Rb2LaYTe4 (P2/m, monoclinic)
functional: SevenNet-0 (machine-learned potential)
GH: 9.85 GPa
Hill-averaged Young's modulus: 25.58 GPa
νH: 0.298
speed of sound (longitudinal, polycrystalline): 2.694 km s⁻¹
polycrystalline shear wave velocity: 1.444 km s⁻¹
Debye temperature from elastic wave velocities: 140.5 K

SrIn (P63/mmc, hexagonal)
functional: r²SCAN
GH: 13.31 GPa
Hill-averaged Young's modulus: 33.17 GPa
energy difference ΔE with respect to the R-3m phase: 47.26 meV per atom
νH: 0.246
speed of sound (longitudinal, polycrystalline): 3.137 km s⁻¹
polycrystalline shear wave velocity: 1.820 km s⁻¹

Gd2Cu2In (P4/mbm, tetragonal)
functional: MACE-MPA-0 (machine-learned potential)
GH: 26.71 GPa
Hill-averaged Young's modulus: 70.91 GPa
stiffness matrix element C11: 92.28 GPa
stiffness matrix element C12: 59.33 GPa
stiffness matrix element C13: 57.58 GPa
stiffness matrix element C33: 84.60 GPa

Co4CuAl5 (P4/mmm, tetragonal)
functional: PET-OMat-S (machine-learned potential)
GH: 90.61 GPa
Hill-averaged Young's modulus: 228.4 GPa
stiffness matrix element C11: 248.1 GPa
stiffness matrix element C12: 112.1 GPa
stiffness matrix element C13: 125.2 GPa
stiffness matrix element C33: 208.9 GPa

Sc5RhNi4 (P4/mmm)
functional: SevenNet-l3i5 (machine-learned potential)
GH: 32.88 GPa
Hill-averaged Young's modulus: 89.96 GPa
stiffness matrix element C11: 163.0 GPa
stiffness matrix element C12: 89.92 GPa
stiffness matrix element C13: 89.44 GPa
stiffness matrix element C33: 159.6 GPa

Au6NiBi (P4/mmm, tetragonal)
functional: PET-OMat-S (machine-learned potential)
GH: 5.62 GPa
Hill-averaged Young's modulus: 16.57 GPa
stiffness matrix element C11: 126.3 GPa
stiffness matrix element C12: 110.8 GPa
stiffness matrix element C13: 98.63 GPa
stiffness matrix element C33: 123.6 GPa

ordered Ba0.25Ca0.75GeO3 (Pm, monoclinic)
functional: rigid-ion Morse (force field)
remark: doubtful
GH: 111.8 GPa
Hill-averaged Young's modulus: 284.0 GPa
νH: 0.270
speed of sound (longitudinal, polycrystalline): 7.936 km s⁻¹
polycrystalline shear wave velocity: 4.454 km s⁻¹
Debye temperature from elastic wave velocities: 665.5 K

ordered TaNiGe0.5Si0.5 (Pmc21, orthorhombic)
functional: MACE-MPA-0 (machine-learned potential)
GH: 89.63 GPa
Hill-averaged Young's modulus: 237.2 GPa
νH: 0.323
speed of sound (longitudinal, polycrystalline): 5.438 km s⁻¹
polycrystalline shear wave velocity: 2.778 km s⁻¹
Debye temperature from elastic wave velocities: 386.1 K